DFT results

Calculations on Fe₄Ir (I4/m) (uniaxially strained by +3% along [110]) with DFT (PBEsol) yield a density of states N(E) averaged over approximately EF ± 0.2 eV of 0.957 states/eV per atom, a spin polarization near the Fermi level of 3.73 %, a maximum local spin moment of 2.489 Bohr magnetons, an energy relative to the unstrained structure of 5.999 meV/atom and a uniaxial stress σ (positive in tension) of 5.276 GPa. Calculations on Zr₂InB₂ (Cmmm) with PET-MAD-S 1.6 (machine-learned potential) (remark: doubtful: it relaxed to a cell whose proportions differ from the given one's by over 8%) yield a mean atomic volume of 15.6 Å³ per atom. Calculations on Hf3CN2 (P-62m) (on the lattice of Nb3CN2) with HISS yield a density of states N(E) averaged over approximately EF ± 0.2 eV of 0.455 states/eV per atom. With DFT (PBEsol), we obtain for Ga₂Al₂BP₅ (R3m) ((101̄0) in-plane biaxial strain of +1.5%, no out-of-plane cell relaxation) (remark: doubtful) a static relative permittivity of 11.8. Calculations on Na₃Ti₂CoO₆ (C2/m) with DFT (r2SCAN) yield a magnetization M of 0.17 μ_B/atom. With MACE-MPA-0 (machine-learned potential), we obtain for TaSb2N3 (P4/mmm) an E_form of 0.58 eV atom⁻¹. Calculations on Ba6NaCd2In3 (Immm) (+1% biaxial strain in the (010) plane) with DFT (PBEsol) yield a lowest zone-center optical phonon frequency (negative if imaginary) of 21.87 cm^-1. With HSE06+D3(BJ), we obtain for ordered Al₀.₇₅Ga₀.₂₅Se₂ (P1) an E_form of -0.66 eV atom⁻¹. Calculations on WMoS3Se (P3m1) with DD-r2SCANH yield a theoretical electronic band gap of 1.09 eV. With hybrid DFT (HSE06), we obtain for BaLaCl₅ (C2/c) (remark: without LO-TO splitting) a top zone-centre optical mode of 249 cm^-1. Calculations on BeCd₂O₃ (Imm2) with hybrid DFT (HSE06) yield a conduction-band effective mass of 0.26 m_0. With DFT (r2SCAN), we obtain for InAl₂N₃ (P3m1) (+0.75% biaxial strain parallel to (101̄0)) a length of lattice vector c of 16.05 angstrom, a ρ of 4.793 g/cc, a ⟨dNN⟩ of 1.927 angstrom, a shortest bond length from In to its first coordination sphere of 2.082 angstrom, a distance from In to its farthest first-shell neighbor of 2.200 angstrom and an out-of-plane strain ε⊥ for the (101̄0) orientation of -0.517 %.